Computed values

Calculations on a substrate-free (-201) film of beta-Ga2O3 (C2/m) made up of 6 cationic layers (Miller indices referred to a 12.2 × 3.0 × 5.8 Å cell, 2×1 surface cell, 4 HF adsorbed per 45 Å² cell on each surface) with one-shot HSE06 on r2SCAN+rVV10 orbitals and geometries (remark: this method missed its lab check; sensitive to the arrangement of H; the k-mesh can miss a band edge) yield a mean bulk-based ionization potential (IP) of the top and bottom surfaces of 7.67 eV.
With HSE06 on r2SCAN+rVV10 geometries, we obtain for a freestanding (100)-oriented antipolar Pbca HfO2 thin film with a thickness of 7 cation layers (indexing cell: 10.0 × 5.2 × 5.0 Å, adsorbates: none) (remark: not checked against measurements; the k-mesh can miss a band edge) an IP (surface with the higher vacuum level) of 8.17 eV, an IE (lower-E_vac face) of 7.93 eV, a χ (face with higher E_vac) of 2.77 eV, an electron affinity (E_vac − EC), lower-E_vac surface of 2.53 eV and a computed E_gap (counting any surface states) of 5.40 eV.
Calculations on a free-standing (-111) film of 5 cation layers cut from monoclinic (P21/c) Hf0.5Zr0.5O2 (Hf and Zr in alternate planes, with 4 H2O taken up on each face per 44 Å² cell) with r2SCAN+rVV10 (remark: the same calculation in HSE06 missed its lab check; some molecules are loosely bound and turn easily; sensitive to the arrangement of H; the k-mesh can miss a band edge) yield a bulk-based ionization potential (IP) of the surface with higher E_vac of 5.58 eV and an ionisation energy from the bulk band edge (face with the lower vacuum level) of 5.55 eV.
Calculations on a slab model of the monoclinic ZrO2 (100) surface (P21/c, free-standing, 6 cation layers) (in-plane lattice: relaxed, reference area: as cut, surfaces: bare) with HSE06 on r2SCAN+rVV10 geometries (remark: not checked against measurements; the k-mesh can miss a band edge) yield an E_vac − E_VBM averaged over both surfaces of 8.27 eV, a mean electron affinity of the two faces of 3.26 eV and a computed E_gap (counting any surface states) of 5.01 eV.